DFT results

## AlxGa1−xN (x = 0.875)/AlxGa1−xN (x = 0.3125) heterojunction (substrate: GaN(0001))
HSE06 with spin–orbit coupling results
electron barrier from the first layer into the second: -0.757 eV
theoretical first layer's gap: 4.799 eV
theoretical second layer's gap: 3.795 eV

## MoTeS/PtTe2 bilayer
HSE06 with r2SCAN's spin-orbit shift results
remark: unreliable, as it has next to no gap
theoretical lower sheet's gap: 0.646 eV
theoretical upper sheet's gap: 1.490 eV

## Ti2AlN contact on InP(100)
r2SCAN with HSE06 band edges results
remark: this method failed a lab check: a barrier's change between two contacts on one III–V crystal; this method failed a lab check: a barrier's change between two nitrides or other such compounds on Si or Ge
electron barrier: 0.34 eV
hole barrier: 0.99 eV

## GaP1−xSbx (x = 0.875)/InxAl1−xSb (x = 0.4375) heterojunction (substrate: In0.1875Al0.8125Sb(001))
HSE06 with spin–orbit coupling results
electron barrier from the first layer into the second: 0.675 eV
hole barrier from the first layer into the second: 0.284 eV
theoretical first layer's gap: 0.202 eV
theoretical second layer's gap: 1.161 eV

## CdTe/HgxMg1−xTe (x = 0.5) heterojunction (substrate: CdTe(110))
HSE06 with spin–orbit coupling results
electron barrier from the first layer into the second: -0.170 eV
hole barrier from the first layer into the second: 0.057 eV
theoretical first layer's gap: 1.266 eV
theoretical second layer's gap: 1.154 eV

## P63mc AlN(10-10) on R-3m CaGa2As2(10-14)
r2SCAN+rVV10 results
work of separation: 1.19 J/m²
shortest distance across: 2.00 Å
interface dipole: 0.21 eV

## cubic MgAl2O4(100)/cubic TiN(100) stack
r2SCAN+rVV10 results
remark: this method missed its lab check
electronic permittivity of the film along the normal: 2.94

## Br as an interstitial at the interface of Si0.5Ge0.5 on Si(110), 1.19×10¹⁴ per cm²
DFT-r2SCAN results
remark: another sort of site lies lower; the alloy is an ordered stand-in
segregation energy (from the interior of Si): -0.20 eV
segregation energy (from the interior of Si0.5Ge0.5): 0.02 eV
partition energy (inside Si0.5Ge0.5 less inside Si): -0.21 eV

## oP10-CrB4(100)/MoSi2-type OsAl2(001) stack
r2SCAN+rVV10 results
shortest distance across: 2.26 Å
interface dipole: 0.44 eV

## HfOs contact on InGaP2(001)
r2SCAN with HSE06 band edges results
remark: this method failed its lab check
electron barrier: 0.76 eV
hole barrier: 0.97 eV

## In0.6875Ga0.3125As0.25P0.75/InxAl1−xAs (x = 0.875) heterojunction (substrate: InP(001))
HSE06 with spin–orbit coupling results
electron barrier from the first layer into the second: -0.244 eV
hole barrier from the first layer into the second: -0.288 eV
theoretical first layer's gap: 1.131 eV
theoretical second layer's gap: 0.600 eV

## Cu(111)/β-NaFeO2-type MgSiN2(100)
r2SCAN+rVV10 with HSE06 band edges results
electron barrier: 3.32 eV

## P21/m TaS3(10-2) on Pmmn RuB2(110)
r2SCAN+rVV10 results
work of separation: 0.97 J/m²
shortest distance across: 1.88 Å
contact potential: -0.58 eV

## CoAl(110)/Ti-terminated 211 MAX-type Ti2AlC(0001)
r2SCAN+rVV10 results
work of separation: 4.74 J/m²
work of adhesion (at most twice the metal's surface energy): 4.74 J/m²
contact angle: 39 degrees
spacing: 2.28 Å

## cubic InP(110)/tetragonal InGaAs2(112) [zincblende (110)] stack, lattice match 2
r2SCAN+rVV10 results
work of separation: 1.61 J/m²
shortest distance across: 2.38 Å
interface dipole: 0.05 eV

## amorphous Hf0.6Y0.4O1.8 on 4H-SiC
r2SCAN with hybrid band edges results
remark: a learned potential made the glass; this method failed a lab check: barrier for electrons
electron barrier: 0.622 eV